DFT results

a Si vacancy near the interface of SiO2 on 4H-SiC(11-20), 3.8 Å into the 4H-SiC from interface 2, at a site bonded to 4 C; DFT (r2SCAN) (remark: one site in one model; a metastable level in HSE06; the defect moves or rebonds away from this site; the same calculation in HSE06 missed its lab check); Et − Ev (+1/-1), 4H-SiC 1.42 eV